DFT results

We ran r2SCAN+U on Mn<sub>3</sub>CrP<sub>6</sub>Te<sub>2</sub>O<sub>24</sub> (P1) and found that its DOS effective mass m<sub>d</sub>* of the conduction band is 11 m_0, its N<sub>c</sub> at room temperature is 9.8e+20 cm^-3, its energy difference from the first conduction band to the next with the same spin is 1.40 eV, its energy of the opposite-spin conduction band minimum above the CBM is 1.40 eV, its effective mass (holes) is 18 m_0 and its hole DOS mass m<sub>dh</sub> is 7.2 m_0. When Ca<sub>2</sub>Pt<sub>2</sub>ZnAl (Ibam) is calculated with r2SCAN, the formation energy per atom is -0.9 eV per atom. We ran r2SCAN+rVV10 on C15H15NO4 (P-1) and found that its C 2p electron count per atom (filled states) is 2.7, its C 2p-band center vs. VBM (occupied states) is -5.23 eV, its H 1s electron count per atom (filled states) is 0.6, its H 1s-band center vs. VBM (occupied states) is -5.95 eV, its O 2p electron count per atom (filled states) is 4.6 and its O 2p-band center vs. VBM (occupied states) is -4.56 eV. We ran r2SCAN on Ba<sub>3</sub>InGe (C2/m) and found that its Ba 5p electron count per atom (filled states) is 6.0, its Ba 5p-band center vs. VBM (occupied states) is -14.21 eV, its In 5s electron count per atom (filled states) is 1.6, its In 5s-band center vs. VBM (occupied states) is -4.82 eV, its In 5p electron count per atom (filled states) is 3.0 and its In 5p-band center vs. VBM (occupied states) is -0.80 eV. When the 237Np Mössbauer spectrum of NpOSe (P4/nmm) is calculated with r2SCAN, the δ<sub>IS</sub> (Np, rel. to NpAl<sub>2</sub>) is 1 mm/s. We ran r2SCAN on CuCrSnS<sub>4</sub> (Imma) and found that its m*<sub>h</sub>,a is 1.1 m_0, its hole mass parallel to the c-axis is 1.2 m_0 and its b-axis hole mass m<sub>h</sub>,b is 1.9 m_0. When BaIrIn<sub>3</sub> (Pm-3m) is calculated with r2SCAN, the first-neighbor distance r(Ir–In) is 2.60 Å and the first-neighbor distance r(Ba–In) is 3.67 Å. We ran r2SCAN+U on cerous arsenate (P2<sub>1</sub>/c) and found that its shear modulus of elasticity is 48.1 GPa, its Young's modulus (Y) is 126 GPa, its Poisson's coefficient ν is 0.31, its ρ<sub>calc</sub> is 5.66 g cm⁻³, its incompressibility K is 107 GPa and its universal elastic anisotropy index is 0.42.